DFT results

Within optB88-vdW//r2SCAN+rVV10, the reaction WF6 → WF5* + F* at a full inhibitor layer of (dimethylamino)trimethylsilane (bound by SiMe3(NMe2) + H* → SiC3H9* + C2H7N; 2.8 per nm²) on amorphous SiO2 with 4.1 OH/nm² (A = 1.45 nm² per cell) (remark: not checked against measurements; from a constrained structure, not a true saddle; includes a rearrangement of the surface; one patch of a glass that a learned potential made; the slab has a lower form) is found to have an E_TS relative to the separated reactants of 0.63 eV, an activation energy E_a referenced to the adsorbed state of 1.06 eV and a ΔE_TS, inhibited minus uninhibited surface, each at its best site of 0.24 eV.